Computed values

At the r2SCAN+rVV10 level, CrNiSe₄ (space group P2/m) shows a n(Ni 3d) per atom summed over filled states of 8.6, a barycentre of the filled part of the Ni 3d band referenced to the Fermi energy of -2.57 eV, a n(Cr 3d) per atom summed over filled states of 4.8, a barycentre of the filled part of the Cr 3d band referenced to the Fermi energy of -2.01 eV, a n(Se 4p) per atom summed over filled states of 4.4 and a barycentre of the filled part of the Se 4p band referenced to the Fermi energy of -3.06 eV. According to DFT (r2SCAN), ScPd6Pb (space group P4/mmm) has a n(Pb 6p) per atom summed over filled states of 2.3 and a barycentre of the filled part of the Pb 6p band referenced to the Fermi energy of -4.08 eV. At the r2SCAN+rVV10 level, Cs3Pb2I5Cl2 (space group I4/mmm) shows a n(Cs 5p) per atom summed over filled states of 6.0, a band center ε_5p − E_VBM of occupied Cs states of -8.13 eV, a n(Pb 6s) per atom summed over filled states of 2.0, a band center ε_6s − E_VBM of occupied Pb states of -7.02 eV, a n(Pb 6p) per atom summed over filled states of 1.6 and a n(I 5p) per atom summed over filled states of 5.5. According to DFT (r2SCAN), Nb₂TaC₃ (space group C2/m) has a n(Ta 5d) per atom summed over filled states of 3.6, a n(Nb 4d) per atom summed over filled states of 3.9, a n(C 2p) per atom summed over filled states of 3.3 and a barycentre of the filled part of the C 2p band referenced to the Fermi energy of -4.69 eV. According to DFT (r2SCAN), ZrMoMn4 (space group F-43m) has a n(Zr 4d) per atom summed over filled states of 3.2, a barycentre of the filled part of the Zr 4d band referenced to the Fermi energy of -1.97 eV, a n(Mo 4d) per atom summed over filled states of 5.5, a barycentre of the filled part of the Mo 4d band referenced to the Fermi energy of -1.59 eV, a n(Mn 3d) per atom summed over filled states of 5.6 and a barycentre of the filled part of the Mn 3d band referenced to the Fermi energy of -2.93 eV. At the DFT (r2SCAN) level, Pb3(SeO3)2Cl2 (space group C2/c) shows a n(Pb 6s) per atom summed over filled states of 1.9, a band center ε_6s − E_VBM of occupied Pb states of -5.53 eV, a n(Pb 6p) per atom summed over filled states of 0.9, a band center ε_6p − E_VBM of occupied Pb states of -3.06 eV, a n(Se 4p) per atom summed over filled states of 2.1 and a band center ε_4p − E_VBM of occupied Se states of -4.87 eV. At the DFT (r2SCAN) level, GaTiCu₂ (space group Fm3̄m) shows a n(Cu 3d) per atom summed over filled states of 9.7, a barycentre of the filled part of the Cu 3d band referenced to the Fermi energy of -4.02 eV, a n(Ti 3d) per atom summed over filled states of 3.1, a barycentre of the filled part of the Ti 3d band referenced to the Fermi energy of -2.40 eV, a n(Ga 4s) per atom summed over filled states of 1.2 and a barycentre of the filled part of the Ga 4s band referenced to the Fermi energy of -7.85 eV. At the r2SCAN+rVV10 level, Bi₄Ba₃ (space group Fdd2) shows a n(Ba 5p) per atom summed over filled states of 6.0, a band center ε_5p − E_VBM of occupied Ba states of -13.55 eV, a n(Bi 6s) per atom summed over filled states of 1.8, a band center ε_6s − E_VBM of occupied Bi states of -10.06 eV, a n(Bi 6p) per atom summed over filled states of 4.1 and a band center ε_6p − E_VBM of occupied Bi states of -1.50 eV. According to DFT (r2SCAN), BaPtCm2O5 (space group P4/mbm) has a Cm 5f electron count per atom (filled states) of 7.1, a centre of the filled Cm 5f band with respect to the valence band maximum of -1.38 eV, a n(O 2p) per atom summed over filled states of 4.9 and a band center ε_2p − E_VBM of occupied O states of -3.12 eV. According to DFT (r2SCAN), Al₃Na₄Ge₃O₁₂Cl sodalite has a n(O 2p) per atom summed over filled states of 5.2, a band center ε_2p − E_VBM of occupied O states of -1.61 eV, a n(Cl 3p) per atom summed over filled states of 5.8 and a band center ε_3p − E_VBM of occupied Cl states of -0.30 eV. At the r2SCAN+rVV10 level, Sr₂Ge₂Sb (space group P4/mbm) shows a n(Ge 4s) per atom summed over filled states of 1.6, a barycentre of the filled part of the Ge 4s band referenced to the Fermi energy of -8.09 eV, a n(Ge 4p) per atom summed over filled states of 3.3, a barycentre of the filled part of the Ge 4p band referenced to the Fermi energy of -2.11 eV, a n(Sb 5s) per atom summed over filled states of 1.8 and a barycentre of the filled part of the Sb 5s band referenced to the Fermi energy of -9.13 eV. At the r2SCAN+rVV10 level, Ag₃BaS₃ (space group P6₃/m) shows a n(Ag 4d) per atom summed over filled states of 9.7, a barycentre of the filled part of the Ag 4d band referenced to the Fermi energy of -3.53 eV, a n(Ba 5p) per atom summed over filled states of 6.0, a barycentre of the filled part of the Ba 5p band referenced to the Fermi energy of -12.46 eV, a n(S 3p) per atom summed over filled states of 5.1 and a barycentre of the filled part of the S 3p band referenced to the Fermi energy of -2.51 eV.